Compound	Symmetry	System	Theory	Remark	Q with thermal equilibrium vacancies [eV]	Q at fixed vacancy concentration [eV]
Ru	P6_3/mmc	Sb diffusion by exchange with a vacancy, substitutional on the Ru site, paired with V_Ru	r2SCAN	this method missed its lab check on differences between solutes	4.65	1.84